First-principles data

- InGaZnO4 quenched into the amorphous state at 270 K ps⁻¹, O atom (bonded to 1 In, 1 Ga and 1 Zn; to 1 Ga and 2 Zn without the defect; 2.88 Å from the defect) at interstitial H (charge -1; as H on metal; nearest metals Zn at 1.6 Å, In at 1.8 Å, Zn at 3.0 Å, Ga at 3.2 Å and In at 3.3 Å): HSE06 on r2SCAN geometries (remark: such values missed their lab check; a learned potential made the glass; usually not the lowest form at this charge; includes a lasting rearrangement of the glass; the sign means little, as η is near 1) NQCC C_Q for ¹⁷O -4.18 MHz